DFT results

crystal	functional	remark	result
Fm-3m SrCl2(111) on P42/nmc HfO2(001)	r2SCAN+rVV10	-	work of separation per unit area 0.479 J/m²; shortest distance across the interface 2.68 Å; interface dipole barrier -0.397 eV
SrF2 (111) [Fm-3m]/XeF2 (110) [I4/mmm] stack	r2SCAN+rVV10	-	work of separation per unit area 0.226 J/m²; shortest distance across the interface 2.69 Å; interface dipole barrier 0.295 eV
LaLuO3 (100) [Pnma]/LaInO3 (100) [Pnma] stack	r2SCAN+rVV10	-	work of separation per unit area 2.84 J/m²; shortest distance across the interface 2.17 Å; interface dipole barrier -0.408 eV
CaF2 (111) [Fm-3m]/BN (0001) [P63/mmc] stack, coincidence cell 2	r2SCAN+rVV10	-	work of separation per unit area 0.280 J/m²; shortest distance across the interface 2.86 Å; interface dipole barrier 0.289 eV
CaF2 (110) [Fm-3m]/Ho2O3 (110) [Ia-3] stack	r2SCAN+rVV10	-	work of separation per unit area 2.11 J/m²; shortest distance across the interface 2.21 Å; interface dipole barrier -0.0884 eV
Sc2C (0001) [P-3m1]/MgO (100) [Fm-3m] stack	r2SCAN+rVV10	this method failed a lab check: work of separation	work of separation per unit area 0.684 J/m²
BiOI (001) [P4/nmm]/BaSnO3 (100) [Pm-3m] stack, coincidence cell 3	r2SCAN+rVV10	-	work of separation per unit area 0.321 J/m²; shortest distance across the interface 3.33 Å; interface dipole barrier -0.279 eV
GeO2 (100) [P42/mnm]/As2O5 (100) [P212121] stack	r2SCAN+rVV10	-	work of separation per unit area 0.894 J/m²; shortest distance across the interface 1.67 Å; interface dipole barrier 1.21 eV